Computed values

| compound | symmetry | system | theory | remark | result |
|---|---|---|---|---|---|
| La₃YIn | Cmcm | - | DFT-r2SCAN | metallic, and in good metals electrons carry most of the heat | bulk modulus divided by modulus of rigidity 1.75; longitudinal sound velocity vL 3.13 km/s; speed of sound (transverse waves) 1.78 km/s; average acoustic velocity 1.98 km/s; Debye temperature θD 185 K; minimum lattice thermal conductivity κ_min 0.37 W/m·K |
| Ra₂CrF₆ | Cmce | - | r2SCAN+U | - | Ra-site Vzz 10.2 ×10²¹ V/m²; asymmetry parameter of the electric field gradient at Ra 0.40; Cr-site Vzz -2.10 ×10²¹ V/m²; asymmetry parameter of the electric field gradient at Cr 0.46; magnitude of CQ(Cr) 7.62 MHz; highest nuclear quadrupole resonance frequency of chromium 3.94 MHz |
| MgTiNiZn | F4̄3m | - | DFT-r2SCAN | - | wavelength of the reflectance dip 420 nm; dip reflectivity R_dip 42 % |
| Ti₃Pd₄Al₂ | C2/m | - | DFT-r2SCAN | - | elastic tensor component C46 -16.9 GPa |
| C₁₂H₁₀Cl₂Cu₂N₂ | P2₁/c | - | r2SCAN+rVV10 | - | per-atom electron population of the occupied C(2p) states 2.6; occupied C 2p band centre relative to the VBM -6.16 eV; per-atom electron population of the occupied Cl(3p) states 5.6; occupied Cl 3p band centre relative to the VBM -4.25 eV |
| Np₂MnIr₃ | R3̄m | 237Np Mössbauer spectrum | DFT-r2SCAN | - | Np IS vs. NpAl₂ -8 mm/s |
| PrAu₂In₄ | Pnma | - | DFT-r2SCAN | - | E_form -0.53 eV per atom |
| La₅Co₂Ag₂ | Cmce | - | DFT-r2SCAN | - | average La Bader charge 1.04 e; average Co Bader charge -1.42 e; average Ag Bader charge -1.18 e |